Computed values

- unsupported (001) nanosheet comprising 6 cationic layers of antipolar Pbca-ZrO$_2$, indexing cell: 10.1 × 5.3 × 5.1 Å, surfaces: bare, defects per 53 Å² cell: 2 Gd_Zr and 1 V_O, dopant position: second cation layer: LDA on r2SCAN+rVV10 geometries (remark: the same calculation in r2SCAN+rVV10 missed its lab check; the doped film is only metastable with the dopants in the middle; includes a rearrangement of a face with the dopants in the middle) segregation energy from the film's middle (negative if favorable) -0.702 eV per Gd